Computed values

Compound  Space group  Method  K$_0$ [GPa]  measured
Mg6IrTl2  P-62m  r²SCAN  53  -
Cu6AlGe  Pmm2  r²SCAN  148  -
triclinic Ba$_4$N$_4$Zr  P$\bar{1}$, no. 2  r²SCAN  57  -
L12 AuPd$_3$  Pm$\bar{3}$m, no. 221  r²SCAN  174  -
CsNa6Hg4  P4/mmm  r²SCAN  11  -
monoclinic Ho$_5$Se$_5$Si  C2/m, no. 12  r²SCAN  68  -
triclinic Al$_3$Ba$_3$N$_5$  P$\bar{1}$, no. 2  r²SCAN  102  -
Cu2ZnSiTe3S  P1  r²SCAN+rVV10  65  -
hexagonal CuGeSc  P$\bar{6}$2m, no. 189  r²SCAN  114  -
trigonal Ba$_3$FeO$_9$Ta$_2$  P$\bar{3}$m1, no. 164  r²SCAN  149  -
tetragonal Au$_5$Cu$_4$  I4/mmm, no. 139  r²SCAN  156  -
orthorhombic Sn$_2$Th  Cmcm, no. 63  r²SCAN+rVV10  79  -
triclinic BiO$_4$Zr  P$\bar{1}$, no. 2  r²SCAN+rVV10  152  -
orthorhombic ordered Mg$_{0.25}$Zn$_{0.75}$O  Pmn2$_1$, no. 31  r²SCAN+rVV10  146  -
tetragonal ordered PdSe$_{0.5}$S$_{0.5}$  P$\bar{4}$m2, no. 115  r²SCAN  99  -
kieserite-type NiSeO$_4$·H$_2$O  -  r²SCAN+U  60  -
monoclinic CaO$_9$Zr$_4$  C2/m, no. 12  r²SCAN  154  -
trigonal N$_4$O$_2$Ti$_9$  P$\bar{3}$c1, no. 165  r²SCAN  231  -
huntite-type B$_4$Ga$_3$O$_{12}$Sm  -  r²SCAN  195  -
spinel cadmium indate  Fd$\bar{3}$m, no. 227  r²SCAN  147  -
tetragonal Be$_3$Te$_4$Zn  I$\bar{4}$2m, no. 121  r²SCAN+rVV10  59  -
HgTeSe2  C2/m  r²SCAN+rVV10  34  -
monoclinic C$_4$HfZr$_4$  C2/m, no. 12  r²SCAN  187  -
tetragonal BTaW  P4/mbm, no. 127  r²SCAN  295  -
CuHg2BS4  I-42m  r²SCAN+D4  81  -
Ru5Rh4  R-3m  r²SCAN+rVV10  321  -
tetragonal Co$_4$Ga$_3$V  I4/mmm, no. 139  r²SCAN  187  -
orthorhombic C$_3$Hf$_2$Nb  Immm, no. 71  r²SCAN  269  -
fluorite-type barium fluoride  -  r²SCAN  61  bulk modulus = 58.4 GPa
CoMgO$_4$Si olivine  -  r²SCAN+U  141  -
Sc2VO5  P1  r²SCAN  179  -
tetragonal FeIrO$_4$  I4$_1$md, no. 109  r²SCAN+U  226  -